First-principles data

We ran DD-PBE0 on HSE06 geometries on a Mg_Al-C_O pair in alpha-Al2O3 (charge 0, spin 1/2, about C1 symmetry, nucleus: O with 4 Al at 1.83 to 1.98 Å, 2.5 Å from the atom with the most spin) and found that its isotropic ¹⁷O HFCC is -24.7 MHz, its A_dip(¹⁷O) (A∥ = A_iso + 2A_dip) is -9.47 MHz, its e²qQ/h for ¹⁷O is 2.66 MHz and its ∫(ρ↑ − ρ↓) dV over the atom's Voronoi cell is 0.054 electrons.
When Si on Hf's site next to interstitial Cu in monoclinic HfO2 in P21/c (charge 0, spin 1/2, about C1 symmetry, nucleus: O with 1 Si at 1.64 Å and 2 Hf at 2.10 to 2.17 Å, 3.36 Å from the atom with the most spin) is calculated with r²SCAN on HSE06 geometries (remark: in a test radical the isotropic part was over 25% off the all-electron value), the isotropic ¹⁷O HFCC is -34.3 MHz and the A_dip(¹⁷O) (A∥ = A_iso + 2A_dip) is -6.46 MHz.